AlN [Fm-3m] by DFT-PBE -> density 4.041 g/cm³, mean distance to the nearest neighbour 2.035 Å, lattice constant a 4.069 Å, shortest distance from Al to another atom 2.035 Å [experimental value: a = 4.05 Å (rock-salt); AlN (hexagonal, P63mc): density = 3.2 g/cm³]
cubic BaZrO3 [Pm-3m], (001)-plane biaxial strain: +3% by DFT-PBE -> density 5.781 g/cm³, mean distance to the nearest neighbour 2.311 Å, shortest distance from Zr to its first shell of neighbours 2.087 Å, longest distance from Zr to its first shell of neighbours 2.182 Å, strain normal to the (001) plane -1.486 % [experimental value: unstrained BaZrO3 (perovskite type, Pm-3m): density = 6.232 g/cm³ (X-ray cell volume)]
LaGa6 [Pm-3m] by DFT-r2SCAN -> density 4.693 g/cm³, mean distance to the nearest neighbour 2.551 Å, lattice constant a 5.820 Å, mean distance from the Ga site to its 5 nearest neighbours 2.464 Å
Cd2SnGeO6 [R3] by DFT (LDA) -> density 7.259 g/cm³, mean distance to the nearest neighbour 1.977 Å, lattice constant a 5.262 Å, lattice constant c 14.65 Å
ThCo2 [P6/mmm] by DFT-r2SCAN -> density 11.02 g/cm³, mean distance to the nearest neighbour 2.524 Å, lattice constant a 3.960 Å, lattice constant c 3.883 Å, mean distance from the Co site to its 3 nearest neighbours 2.286 Å
Ag2TaNbO6 [C2] by DFT-PBE -> density 5.818 g/cm³, mean distance to the nearest neighbour 2.003 Å, lattice constant a 5.539 Å, lattice constant b 9.393 Å, lattice constant c 6.718 Å, β of the conventional cell 107.0 °
rocksalt LaAs, (110)-plane biaxial strain: -0.5% by DFT-PBE -> density 6.012 g/cm³, mean distance to the nearest neighbour 3.082 Å, shortest distance from La to its first shell of neighbours 3.082 Å, longest distance from La to its first shell of neighbours 3.095 Å, strain normal to the (110) plane 0.352 %
La3ScO6 [P3m1] by DFT-PBEsol -> density 6.288 g/cm³, mean distance to the nearest neighbour 2.292 Å, lattice constant a 3.809 Å, lattice constant c 11.72 Å, mean distance from the Sc site to its 4 nearest neighbours 2.163 Å
HgZnSeTe [Pmm2] by PBE+D3(BJ) -> density 7.721 g/cm³, mean distance to the nearest neighbour 2.718 Å, lattice constant a 4.399 Å, lattice constant b 4.417 Å, lattice constant c 5.230 Å, mean distance from the Hg site to its 8 nearest neighbours 2.934 Å
Ni [Fd-3m] by DFT-PBE -> density 8.492 g/cm³, mean distance to the nearest neighbour 2.433 Å, lattice constant a 6.506 Å, mean distance from the Ni site to its first shell of neighbours 2.544 Å [experimental value: Ni (fcc, Fm-3m): density = 8.9 g/cm³ (298 K)]
CdSnO2 [P4mm], under an applied pressure of 4.5 GPa by PBE+D3(BJ) -> density 7.176 g/cm³, change in volume -10.90 %
MgAg2SiS4 [I-42m] by DFT-PBEsol -> density 3.901 g/cm³, mean distance to the nearest neighbour 2.272 Å
CuGe3Te4 [Cmmm] by DFT-PBE -> density 6.535 g/cm³, mean distance to the nearest neighbour 2.890 Å, lattice constant a 8.282 Å, lattice constant b 11.72 Å, lattice constant c 4.146 Å, mean distance from the Cu site to its 6 nearest neighbours 2.853 Å
ScRe2SiC [Cmcm] by DFT-PBEsol -> density 10.29 g/cm³, mean distance to the nearest neighbour 2.167 Å, lattice constant a 3.844 Å, lattice constant b 10.75 Å, lattice constant c 7.145 Å, mean distance from the Sc site to its 4 nearest neighbours 2.662 Å
HfRuPtSi2 [I-4m2] by DFT-PBE -> density 11.28 g/cm³, mean distance to the nearest neighbour 2.476 Å, lattice constant a 3.968 Å, lattice constant c 9.924 Å, mean distance from the Hf site to its 16 nearest neighbours 3.103 Å
ZrGe3O8 [Cmmm] by DFT-PBE -> density 5.709 g/cm³, mean distance to the nearest neighbour 1.937 Å, lattice constant a 6.429 Å, lattice constant b 6.562 Å, lattice constant c 6.027 Å, mean distance from the Ge site to its 6 nearest neighbours 1.940 Å